Simulation summary

We ran EV93 on In2AlGaS6 in P1 (remark: doubtful) and found that its hole mass (harmonic mean over directions) is 0.801 m_e.
We ran rev-vdW-DF2 on orthorhombic In$_2$RhLa in Cmcm, No. 63 and found that its energy of formation is -0.6 eV per atom.
When monoclinic AlGa$_2$SbAs$_2$ in Cm, No. 8 is calculated with MS-PBEl, the hole mass (harmonic mean over directions) is 0.132 m_e.
We ran MACE-MPA-0 (machine-learned potential) on cubic SnNiNb in F$\bar{4}$3m, No. 216 and found that its shear modulus (Hill average) is 78.09 GPa, its Young's modulus (Hill average) is 202.8 GPa, its elastic constant C11 is 270.0 GPa, its elastic constant C12 is 116.5 GPa, its elastic constant C44 is 78.99 GPa and its Poisson's ratio (Hill average) is 0.298.